Computed values

- Cs2GeSi [C2/c]: HSE06 calculated direct band gap 2.06 eV, calculated fundamental gap including spin–orbit effects 2.04 eV
- VSiN3 [P-3m1]: HSE06 calculated direct band gap 1.25 eV
- cesium niobium selenide (CsNbSe2) [P-6m2]: r2SCAN+rVV10 calculated direct band gap 0.99 eV
- HoPSe4 [P-1]: HSE06 (remark: 4f levels left out) calculated direct band gap 2.04 eV, calculated fundamental gap including spin–orbit effects 1.95 eV
- Na2Nb4Mo2O17 [P321]: HSE06 calculated direct band gap 3.61 eV, calculated fundamental gap including spin–orbit effects 3.57 eV, density ρ 4.03 g cm⁻³, energy above the convex hull of competing phases 13 meV atom⁻¹
- lithium lanthanum silver oxide (LiLa2AgO4) [P4/mmm]: r2SCANh calculated direct band gap 3.28 eV, calculated fundamental gap including spin–orbit effects 1.89 eV, density ρ 6.35 g cm⁻³, energy above the convex hull of competing phases 126 meV atom⁻¹
- NaGdNiWO6 [P2_1]: HSE06 calculated direct band gap 4.51 eV, density ρ 7.51 g cm⁻³, energy above the convex hull of competing phases 10 meV atom⁻¹
- GdSiO3 [P2_1/c]: HSE06 calculated direct band gap 5.11 eV